DFT results

AgCo$_5$S$_8$ (space group F$\bar{4}$3m) by DFT-r2SCAN -> rms atomic displacement of silver per Cartesian direction at 298 K 0.091 Å, rms atomic displacement of cobalt per Cartesian direction at 298 K 0.073 Å, rms atomic displacement of sulfur per Cartesian direction at 298 K 0.077 Å